Computed values

formula, system, theory, remark, "infrared intensity per cell, sum of the two in-plane polarizations [km/mol]"
"hydroxylated α-cristobalite SiO2(101) (single silanols, 4.9 OH/nm²)", "band of the O-H stretch of OH bonded to Si (2 modes per cell) at the reacting site before the step O-H* + InMe3 → O-InMe2* + CH4, 1.6 nm² supercell", DFT-PBEsol, "not checked against measurements; rough, from few k-points", 790